{"compound": "bare Ir(111)", "system": "ordered monolayer of the thiol C18H38S (R-SH → RS* + ½ H2, R = octadecyl), 4.49 molecules per nm², 2 per cell", "method": "optB88-vdW on rev-vdW-DF2 geometries", "remark": "this kind of calculation missed its lab check; such changes were mostly too negative; noisy by about 0.05 eV", "change in work function after coating (Δφ) [eV]": -2.07}
{"compound": "m-HfO2", "system": "silicon–fluorine defect pair (Si_Hf–F_i), charge -1, atom: F with 1 Si at 1.54 Å, part of the defect", "method": "r2SCAN ΔSCF", "remark": "such values missed their lab check, which had only other elements", "F 1s XPS chemical shift vs. F on the O site (q = +1) [eV]": -0.84, "initial-state component of the F 1s XPS chemical shift, referenced to fluorine substituting for oxygen in the +1 charge state [eV]": -1.53, "final-state component of the F 1s CLS (vs. F_O with q = +1) [eV]": 0.69}
{"compound": "LiF(100) surface", "system": "reaction Li* + F* + HCOOH(g) → Li vacancy + Li(HCOO)(g) + HF(g) at a top Li atom (originally bonded to 5 F), A = 1.18 nm² per surface cell", "method": "HSE06-D3(BJ)//r2SCAN+rVV10", "remark": "r2SCAN+rVV10 missed its lab check on which materials etch", "overall energy of reaction per atom etched [eV]": 3.77}
{"compound": "GaAs (F-43m) with Si replacing 1.56% of the As atoms (3.4×10²⁰ cm⁻³)", "system": "regularly spaced neutral dopants, constrained to the pristine r2SCAN cell, no SO coupling", "method": "TASK on r2SCAN geometries", "remark": "the same calculation in HSE06 missed its lab check", "calculated band-gap change ΔE_g for jellium hole doping of the pure host to the same carrier concentration [eV]": 0.004, "increase in the absorption threshold energy on adding the same number of holes to the undoped host in jellium [eV]": 0.288, "optical mass m_opt with the acceptors replaced by host atoms and jellium at the same hole count [m₀]": 0.385, "unscreened intraband plasma energy ħω_p of the undoped host cell charged with an equal number of holes in jellium [eV]": 1.11}
{"compound": "InGaZnO4", "space_group": "P2/m", "system": "oxygen–zinc divacancy (VO–VZn), cation-ordered structure, O site coordinated by 2 Ga + 2 Zn, average distance 1.99 Å, total magnetic moment 0 μB for q = +2 and 1 μB for q = +1, metastable configuration for q = +1", "method": "HSE06", "remark": "one charge is never the lowest (negative U); such energies were too low in their lab check", "vertical optical ionization energy, electron to the conduction band, initial charge state +1 [eV]": 1.46, "vertical photoluminescence energy for hole capture at charge +1 [eV]": 1.56}
{"compound": "isolated neutral K–Re diatomic system", "system": "b = 0 trajectory on the lowest electronic state found, as a function of relative translational energy", "method": "scalar-relativistic PBE0", "remark": "not checked against measurements", "minimum internuclear distance at a collision energy of 300 eV [Å]": 0.843, "minimum internuclear distance at a collision energy of 1000 eV [Å]": 0.609, "minimum internuclear distance at a collision energy of 3000 eV [Å]": 0.4317}
{"compound": "single In atom on S-deficient freestanding monolayer 1T-PtS2, one S atom removed from the top surface", "system": "binding site reached from above the sheet", "method": "r2SCAN+rVV10", "QTAIM charge of In [e]": 0.61, "μ_In (Hirshfeld) [μB]": 0.02, "total magnetic moment [μB]": 1, "nearest-neighbor In–Pt distance [Å]": 3.02}
{"compound": "bare α-Al2O3(0001)", "system": "ligand transfer O* + CCl4 → O-CCl3* + Cl*, which hands Cl to a top Al atom (originally bonded to 3 O), 1.37 nm² cell", "method": "HSE06-D3(BJ)//r2SCAN+rVV10", "remark": "not checked against measurements; other bonds change too", "ΔE from the separated reactants to the product [eV]": -2.93}
{"compound": "Hf replacing Al at the 180° (10-10) DW in wurtzite-phase AlN", "system": "IDB* in the zigzag orientation, +2% equibiaxial strain transverse to the polarization, +1 charge state, 93 Å² of boundary per defect, propagation restricted to a planar wall", "method": "HSE06 on r2SCAN+rVV10 geometries", "remark": "not checked against measurements", "DW migration barrier, defect-free, same wall area [eV]": 2.491}
{"compound": "Re adatom on porous free-standing graphene lacking one six-atom ring, with 6 in-plane O atoms taking the place of the rim atoms", "system": "in its most strongly bound position", "method": "r2SCAN+rVV10", "remark": "a lower state that displaces an atom of the sheet isn't counted", "normal distance to the central plane of the 2D layer [Å]": 0.06, "QTAIM charge of Re [e]": 1.57, "μ_Re (Hirshfeld) [μB]": 2.31, "total magnetic moment [μB]": 3, "nearest-neighbor Re–O distance [Å]": 1.92, "nearest-neighbor Re–C distance [Å]": 1.96}
{"compound": "freestanding (111)-oriented Hf0.5Zr0.5O2 thin film 5 cation layers thick, cut from the ferroelectric orthorhombic Pca2_1 phase", "system": "polarization along the c axis, alternating Hf/Zr layers, coverage of 3 NH3 per 45 Å² on each surface", "method": "r2SCAN+rVV10", "remark": "not checked against measurements", "film-center polar displacement along the bulk polar direction divided by the bulk polar displacement [%]": 83, "magnitude of the in-plane cation off-centering relative to the anions at the slab center [Å]": 0.239, "cation off-centering with respect to the anion sublattice in the middle of the film, toward the positive face [Å]": 0.071}
{"compound": "α-GeTe", "system": "ruthenium interstitial defect (Ru_i)", "method": "r2SCAN+rVV10 with HSE06 band edges", "remark": "a lower state may be missing; a charge may not be stable; a further charge may be stable; this method missed its lab check", "lower end of the stable charge-state range [e]": -2}
{"compound": "[VOF4(OH)]2- (solvent: water)", "system": "octahedral coordination, spin singlet", "method": "ωB97M-V/SMD//B3LYP-D4 with no outer waters", "lowest Wiberg index of any vanadium–fluorine bond": 0.27, "V–F Wiberg bond index (highest value)": 0.55, "V–oxo bond order (Wiberg)": 2.00, "WBO(V–OH)": 0.85}
{"compound": "SiMe2(NMe2)2 adsorbed on Si0.5Ge0.5(100)-(2×1), with one H on each dimer atom", "system": "non-dissociative adsorption, θ = 0.82 nm⁻²", "method": "rev-vdW-DF2//r2SCAN+rVV10", "remark": "not checked against measurements; one random arrangement of the alloy", "energy of adsorption, negative when adsorption is favorable [eV]": -0.51}
{"compound": "amorphous Ga2O3", "system": "O atom (bonded to 3 Ga; 2.89 Å from the defect) at an O vacancy holding one H (charge +1; as H on metal; the missing O was bonded to 3 Ga; nearest metals Ga at 1.9 Å, Ga at 2.2 Å, Ga at 2.3 Å, Ga at 3.3 Å and Ga at 3.7 Å)", "method": "LAK on r2SCAN geometries", "remark": "such values missed their lab check; a learned potential made the glass", "¹⁷O C_Q [MHz]": 5.33}
{"compound": "OH⁺ + TeO + 2e⁻ fragmentation channel of gas-phase TeO(OH) under electron impact", "method": "ωB97M-V//ωB97X-D3(BJ)", "remark": "not checked against measurements", "thermochemical threshold E_th(0 K) [eV]": 15.71}